Within HSE06@PBE, a sheet of Mo3S4Se2 (#8) (2 layers) is found to have a calculated minimum direct band gap of 1.872 eV.

a CoMn2O3(001) slab (#71) (4.5 Å film) was studied in rigid-ion Morse (force field), where its E_surf equals 1.75 J/m².